Simulation summary

formula; space group; case; functional; remark; result
vacuum-separated ZrO2 (001) slab containing 6 cation planes and constructed from the non-centrosymmetric orthorhombic structure (space group Pca2_1); -; polar axis c, at -1.5% biaxial strain, with 1 × (OH⁻ added on the positive face and H⁺ added on the negative face) per 26 Å² cell; PBEsol on r2SCAN+rVV10 geometries; "not checked against measurements; sensitive to the arrangement of H"; vacuum level at the polarization's positive face minus that at its negative face -0.44 eV
alpha-alumina; -; He at an interstitial site (He_i), in the lowest form on its migration path; PBEsol; not checked against measurements; relaxation volume (charge 0) 3.0 Å³
(311) magnesium aluminate surface; Fd-3m; spinel structure, 14.6 Å slab, relaxed in the 1×1 cell, a cut that shares one atomic plane's atoms between the two sides, with O outermost on both sides, on one of the slab's two faces, for the O atom 1.14 Å below the outermost atom; r2SCAN; may depend on the slab's thickness; "outward displacement from the bulk site -0.11 Å; lateral displacement from the bulk site 0.32 Å; Bader charge -1.66 e; shortest O-Al distance 1.784 Å"
B31 nickel monosilicide; -; Zr–vacancy complex (Zr_Ni–V_Ni), in the lowest form on its migration path; PBEsol; "a rival form or path lies close; not checked against measurements"; "lowest principal value of the elastic dipole (positive if it expands the crystal) 1.5 eV; middle principal value of the elastic dipole (positive if it expands the crystal) 6.0 eV; highest principal value of the elastic dipole (positive if it expands the crystal) 15.3 eV"
elementary step CH3NH2* + * → CH3* + NH2* on Ru(10-15); -; -; r2SCAN+rVV10//rev-vdW-DF2; the same calculation in rev-vdW-DF2 missed its lab check; "activation barrier from the adsorbed reactant 1.77 eV; energy of the transition state relative to the gas-phase reactant 0.05 eV"
2H-tungsten diselenide; -; P replacing Se (P_Se); DD-RSH-CAM; "may be too deep; this method missed its lab check"; "transition level above valence band (0/-1) 0.25 eV; transition level below conduction band (0/-1) 1.26 eV"
H/Si(110) surface, H-covered everywhere but the reaction site; -; "reaction Ge2H5* → GeH* + GeH4(g) (elimination from an adsorbed fragment; the group's GeH3 leaves with one of its own H atoms) at two bonded surface atoms (Si-Ge2H5 and Si-H), 1.25 nm² cell"; rev-vdW-DF2//r2SCAN+rVV10; not checked against measurements; "reaction energy (to the separated products) 1.42 eV; reaction energy (to the adsorbed products, before desorption) 1.15 eV; desorption energy of the gaseous product 0.27 eV"
Si(001)–SiO2 interface model 2; -; "O atom (bonded to 2 Si at 1.60 to 1.74 Å with an angle of 120°; 2.3 Å from the defect's centre; 0.6 Å into the amorphous SiO2 from the interface) at interstitial H (charge -1; at the interface) in a stack"; PBEsol ΔSCF on HSE06 geometries; "atoms' shifts narrowly missed their lab check; one small model of the interface"; "core-level O 1s binding-energy shift (relative to the mean line inside the amorphous SiO2 without the defect) -2.05 eV; initial-state part of the O 1s shift (relative to the mean line inside the amorphous SiO2 without the defect) -0.85 eV; final-state (screening) part of the O 1s shift (relative to the mean line inside the amorphous SiO2 without the defect) -1.20 eV"
wurtzite zinc oxide; -; Mg–vacancy complex (Mg_Zn–V_Zn), charge -1, spin 1/2, about Cs symmetry, nucleus: Zn with 4 O at 1.96 to 1.99 Å, 4.81 Å from the atom with the most spin, mean of 2 alike; r2SCAN on HSE06 geometries; the isotropic part lacks core polarization; "isotropic ⁶⁷Zn hyperfine coupling a -3.24 MHz; axial ⁶⁷Zn hyperfine coupling b (A∥ = a + 2b) 0.41 MHz"
hafnium oxide; Pca21; O self-interstitial (O_i), charge +1, spin 1/2, about C1 symmetry, nucleus: O with 1 O at 1.32 Å and 2 Hf at 2.14 to 2.19 Å, part of the defect and with the most spin; r2SCAN on HSE06 geometries; "this charge is never the stable one; the electron may be partly the host's own; in a test radical the isotropic part was over 25% off the all-electron value"; "isotropic ¹⁷O hyperfine coupling a -60.8 MHz; axial ¹⁷O hyperfine coupling b (A∥ = a + 2b) -80.6 MHz"
isolated system of one neutral phosphorus atom and one neutral hafnium atom; -; lowest electronic state found, relative to the separate atoms; scalar-relativistic Hartree-Fock; "not checked against measurements; lacks spin-orbit coupling, which matters here"; "interaction energy (1.5 Å apart) 15.13 eV; interaction energy (1.6 Å apart) 9.470 eV; interaction energy (1.8 Å apart) 2.661 eV; interaction energy (2 Å apart) -0.107 eV"
Al3Ru2; I4/mmm; -; r2SCAN + spin-orbit coupling + Boltzmann transport; the same calculation in r2SCAN missed its lab check; "phonon-limited resistivity at 673 K (along a) 16.7 μΩ cm; phonon-limited resistivity at 673 K (along c) 57.4 μΩ cm; phonon-limited resistivity at 673 K (averaged over directions) 21.9 μΩ cm"